Calculated properties

With r2SCAN, we obtain for a Ti8Al4CN3(10-11) slab (P-3m1) a surface energy γ of 2.0 J/m².
Calculations on the (301) face of potassium tin sulfide K2Sn2S3 (I213) with r2SCAN+rVV10 (remark: may be polar) yield a surface energy γ of 0.4 J/m².
Calculations on a CdAs2O6(2-1-12) slab (P-31m) with r2SCAN yield a surface energy γ of 1.0 J/m².
With r2SCAN, we obtain for a defect chalcopyrite ZnGa2Te4(103) slab (I-4) a surface energy γ of 0.4 J/m².
Calculations on the (100) face of hafnium zirconium nitride HfZr2N4 (Pnma) with r2SCAN yield a surface energy γ of 1.6 J/m².
Calculations on an Ag3SiTe4(001) slab (I-42m) with r2SCAN+rVV10 yield a surface energy γ of 0.4 J/m².
Calculations on a Fe3C-type Pt3Si(110) slab with r2SCAN yield a surface energy γ of 1.6 J/m².
With PBEsol, we obtain for the (210) surface of VCrC2 (P4/mmm) a surface energy γ of 1.8 J/m².
Calculations on the (110) face of Fe4Co intermetallic (I4/m) with r2SCAN yield a surface energy γ of 2.6 J/m².
Calculations on the (001) face of yttrium zirconium nitride Y4ZrN5 (I4/mmm) with r2SCAN yield a surface energy γ of 1.1 J/m².
Calculations on the (001) surface of Ra3LaMn2O8 (Amm2) (no spin) with r2SCAN yield a surface energy γ of 0.4 J/m².
With r2SCAN, we obtain for the (01-12) face of lutetium bismuth iridium oxide Lu16Bi15IrO48 (R3) a surface energy γ of 0.7 J/m².
With r2SCAN, we obtain for the (100) face of bismuth gallium oxide Bi3Ga5O12 (Ia-3d) a surface energy γ of 1.0 J/m².
With r2SCAN, we obtain for the (110) surface of NaPaO3 (Pm-3m) a surface energy γ of 0.9 J/m².
Calculations on the (10-11) face of lead bismuth telluride PbBi4Te7 (P-3m1) with r2SCAN+rVV10 (remark: perhaps lowered by a distortion) yield a surface energy γ of 0.5 J/m².
Calculations on the (001) face of lithium copper sulfide Li2Cu4S3 (C2/m) with r2SCAN yield a surface energy γ of 0.4 J/m².
With r2SCAN, we obtain for the (101) face of titanium germanide Ti5Ge4 (Pnma) a surface energy γ of 1.7 J/m².
Calculations on the (110) surface of Sm3Au3Sb4 (I-43d) with r2SCAN+rVV10 (remark: may be polar) yield a surface energy γ of 1.2 J/m².
Calculations on the (100) face of ZrCo7Pd24 intermetallic (Pm-3m) with r2SCAN yield a surface energy γ of 1.7 J/m².
Calculations on an AlB2-type NbB2(11-22) slab (P6/mmm) with r2SCAN yield a surface energy γ of 2.0 J/m².
Calculations on the (321) surface of Mo6GaGe (Pm-3) with r2SCAN yield a surface energy γ of 2.9 J/m².
With r2SCAN, we obtain for the (11-26) face of bismuth scandium sulfide BiScS3 (R3c) a surface energy γ of 0.6 J/m².
Calculations on the (0001) face of tin arsenide Sn4As3 (R-3m) with r2SCAN yield a surface energy γ of 0.3 J/m².
With r2SCAN+rVV10, we obtain for a Hg2SeS(10-10) slab (P3m1) a surface energy γ of 0.3 J/m².
Calculations on an Al3BC3(20-21) slab (P63/mmc) with r2SCAN+rVV10 (remark: may be polar) yield a surface energy γ of 2.1 J/m².
With r2SCAN, we obtain for a MgZn2-type ZrTc2(21-30) slab a surface energy γ of 2.6 J/m².
With r2SCAN, we obtain for the (100) surface of Bi3InTa4O16 (P2) a surface energy γ of 0.8 J/m².
With r2SCAN+rVV10, we obtain for the (100) face of magnesium zinc selenide MgZnSe2 (P-4m2) a surface energy γ of 0.6 J/m².
With r2SCAN, we obtain for the (110) face of strontium magnesium oxide Sr3Mg2O5 (Immm) a surface energy γ of 0.8 J/m².
Calculations on the (110) face of thallium copper tin sulfide Tl2Cu2SnS4 (Ibam) with r2SCAN yield a surface energy γ of 0.2 J/m².
With r2SCAN, we obtain for the (20-25) surface of Lu2Co3Al (R-3m) a surface energy γ of 1.8 J/m².
Calculations on the (110) surface of Ta3Fe3AlSi5 (Immm) with r2SCAN yield a surface energy γ of 2.1 J/m².